RPBE ΔSCF on r2SCAN+rVV10 geometries gives a surface Ru atom (bonded to 9 Ru, and to C of the adsorbate; 1.1 Å below the adsorbate-free surface's top heavy atom) beside reacted CF (split into CO (with O from the slab, on Ru) and F (on Ru)) on Ru(0001), with a quarter layer of O in hcp hollows (2×2) (coverage 0.99 per nm²) (remark: its lab check passed, but had no case like this; other products may be lower) a Ru 3d5/2 binding energy (referenced to the Fermi level, calibrated to one measured line) of 279.85 eV and a Ru 3d5/2 relative binding energy (substrate line set to zero) of -0.15 eV.